Computed values

Q: What does PET-OMat-S (machine-learned potential) give for ordered CdBe2Se1.5Te1.5 [P3m1]?
A: The lowest optical phonon at the zone centre (negative if imaginary) is 25.93 cm⁻¹.

Task: estimate the PET-OMAD-S (machine-learned potential) result for InScSe2 [R3m].
Answer: elastic constant C44 22.85 GPa, Poisson's ratio (Hill average) 0.275, longitudinal speed of sound in a polycrystal 3.668 km/s, transverse speed of sound in a polycrystal 2.044 km/s and elastic Debye temperature 234.2 K

Q: What does r2SCAN-L give for PtS2F2 [C2/m] (under 4.5 GPa pressure)?
A: The theoretical band gap is 0.00 eV.

Q: What does vdW-DF3-opt2 give for ZnSeO4 [I4_1/a] (at the lattice parameters of ZnMoO4)?
A: The theoretical band gap is 1.41 eV.

Task: estimate the rVV10 result for CH3Cl3Sn [Pnma] (remark: doubtful).
Answer: hole mass (harmonic mean over directions) 1.339 m_e

Q: What does rVV10 give for C2H6Zn [P2_1/c] (under 3 GPa pressure)?
A: The mean electron effective mass is 1.23 m_e.

Q: What does r²SCAN give for Bi2PbO6 [P-31m]?
A: The bulk modulus is 87 GPa.

Task: estimate the optB88-vdW result for μ-Co7Mo6.
Answer: density of states within about 0.4 eV of the Fermi level 1.327 states/eV per atom, spin polarisation near the Fermi level -5.62 % and largest spin moment on one atom 0.982 μB

Q: What does HSE06 give for AgPd2Sb [P4/mmm]?
A: The formation energy is -0.41 eV/atom.

Task: estimate the GGA-PBEsol result for Sn4Co6ZrSi2 [P-6m2].
Answer: theoretical band gap 0.00 eV

Q: What does WC give for BiIrTe [Pmn2_1] (remark: doubtful: it includes the strain energy of another functional's geometry)?
A: The formation energy is -0.24 eV/atom.

Q: What does r²SCAN give for rhombohedral AlBiO3 [R3c] (under biaxial strain of +1% in the (11-20) plane)?
A: The energy relative to the unstrained cell is 1.684 meV/atom and the mean in-plane stress, positive in tension is 2.761 GPa.

Q: What does GGA-PBEsol give for Zn2SrK2S4 [C2/m]?
A: The formation energy is -1.25 eV/atom.

Task: estimate the rSCAN result for orthorhombic BeSiN2 [Pna2_1] (under biaxial strain of +1.5% in the (001) plane).
Answer: hole mass (harmonic mean over directions) 0.727 m_e

Q: What does PET-OMat-S+D3(BJ) (machine-learned potential) give for BeNaKGeCl6 [R3] (under biaxial strain of -2% in the (0001) plane)?
A: The volume is 27.0 Å³/atom.

Q: What does PBEsol+DMFT give for PtRu [P4/mmm]?
A: The largest lasting moment of a d shell in the paramagnet is 0.231 μB, the largest instantaneous moment of a d shell is 1.607 μB and the mass enhancement of the quasiparticles is 1.190.

Task: estimate the GGA-PBEsol result for PtRuBaO6 [P312].
Answer: net magnetic moment 0.22 μB/atom

Q: What does r²SCAN give for cubic GaV4S8 (+1.5% biaxial strain in (001), no Poisson relaxation) (remark: doubtful)?
A: The energy relative to the unstrained cell is 4.497 meV/atom.

Q: What does LDA give for PtFe2Cr [I-4m2] (remark: doubtful)?
A: The volume is 11.6 Å³/atom.

Task: estimate the rMS-RPBEl result for CS2 [Pbcn].
Answer: hole mass (harmonic mean over directions) 1.574 m_e

Task: estimate the HSE06 result for PbSi5Ge6 [P3m1].
Answer: theoretical band gap 0.00 eV

Q: What does GGA-PBEsol give for Ag3NiCa4 [Pmm2]?
A: The density is 4.573 g/cm³, the mean distance to the nearest neighbour is 2.856 Å, the lattice constant a is 4.060 Å, the lattice constant b is 4.451 Å, the lattice constant c is 10.90 Å and the mean distance from the Ag site to its 2 nearest neighbours is 2.715 Å.

Task: estimate the GGA-PBEsol result for Lu5TiZn6 [Immm].
Answer: volume 19.2 Å³/atom

Q: What does GGA-PBEsol give for TiScNa2S4 [P2/m] (remark: doubtful)?
A: The density of states within about 0.2 eV of the Fermi level is 0.465 states/eV per atom.